AgSbF4 [Pmn21] was studied in DFT-r2SCAN, where its electron effective mass m* equals 0.60 m_0. B2PAs [I-42d] (+0.8% uniaxial strain along [001]) was studied in DFT-r2SCAN, where its electron effective mass m* equals 0.29 m_0. Within vdW-DF, tellurium hexafluoride [Im-3m] (under an applied pressure of 6 GPa) is found to have an electron effective mass m* of 0.64 m_0. Within r2SCAN+D3(BJ), C₂MgN₂Se₂ [P2₁/c] is found to have an electron effective mass m* of 1.25 m_0. Within r2SCAN+D3(BJ), Sr₃Ga₃Ge₂TaO₁₄ [P321] (under biaxial strain of +3% in the (0001) plane, other dimensions fixed) is found to have an electron effective mass m* of 0.42 m_0. BaPdS₂ [Cmcm] (biaxial ε_∥ = -2%, (001) plane) was studied in DFT (LDA) (remark: doubtful), where its electron effective mass m* equals 0.57 m_0. MgPb₃Se₂Te₂ [R3m] was studied in DFT-r2SCAN, where its electron effective mass m* equals 0.23 m_0. Within rMS-RPBEl, GaAl5SbAs5 [Pmm2] (+1.5% shear strain between [100] and [010]) is found to have an electron effective mass m* of 0.19 m_0. Within DFT-PBEsol, ordered Pb₂SnS₀.₅Te₂.₅ [P3m1] (remark: doubtful: the gap is so narrow that the bands may be inverted) is found to have an electron effective mass m* of 0.11 m_0. ordered MgCu₂Si₀.₅Ge₀.₅S₃Se [Cm] (under an applied pressure of 10 GPa) was studied in OFR2, where its electron effective mass m* equals 0.32 m_0. BaPb₂Te₂Se [Immm] (cell parameters taken from SrPb₂Te₂Se) was studied in DFT-PBEsol, where its electron effective mass m* equals 0.17 m_0. Within DFT-r2SCAN, ordered Sn₂HgS₁.₅Te₁.₅ [Pm] is found to have an electron effective mass m* of 0.18 m_0.